{"compound": "Pt6NiFe2", "space_group": "Fmmm", "method": "r2SCAN", "elastic constant (C11) [GPa]": 329, "elastic constant (C12) [GPa]": 196, "elastic constant (C13) [GPa]": 204, "elastic constant (C22) [GPa]": 320, "elastic constant (C23) [GPa]": 190, "elastic constant (C33) [GPa]": 330}
{"compound": "Pd2Ca2Si", "space_group": "Fdd2", "method": "r2SCAN", "elastic constant (C11) [GPa]": 105, "elastic constant (C12) [GPa]": 61.6, "elastic constant (C13) [GPa]": 48.0, "elastic constant (C22) [GPa]": 103, "elastic constant (C23) [GPa]": 47.7, "elastic constant (C33) [GPa]": 99.7}